[r2SCAN meta-GGA] Si dangling bond with one O and two C back-bonds close to the interface between a SiO2 overlayer and 3C-SiC(001), 0.8 Å into the 3C-SiC from interface 2 (remark: one site in one model; the same calculation in HSE06 failed its lab check): transition level above valence band of 3C-SiC (+1/0) = 1.43 eV
[r²SCAN with HSE06 band edges] monoclinic hafnium dioxide, Ir_{Hf}: lowest value of q among the stable charge states = -5 e